Calculated properties

r2SCAN ΔSCF gives zinc substituting for copper paired with zinc substituting for copper in cuprite (cuprous oxide) (charge 0, atom: O with 3 Cu at 1.82 to 1.89 Å and 1 Zn at 1.96 Å, 2.0 Å from the defect) (remark: such values missed their lab check; less sure, as charge may have moved towards the hole) an O 1s core-level shift (CLS) referenced to the ideal bulk crystal of -0.47 eV and a final-state relaxation contribution to the O 1s BE shift from the perfect-lattice value of -0.16 eV.
HSE06-D3(BJ)//r2SCAN+rVV10 predicts that the etch step (*Ge)2GeI2 + I(g) → (*Ge)GeI3 + *Ge• (I• breaking the Ge-Ge back bond; once the site has reacted with 1 HI) on Ge(111) with every top Ge atom bearing a single H (in-plane supercell area: 1.25 nm2) (remark: not checked against measurements; without the halogen atom's spin-orbit coupling) has a ΔE_ads before reaction (negative if bound) of -0.75 eV and a best-site reaction energy, ΔE_r, with the separated reactants as the zero of energy of -0.70 eV.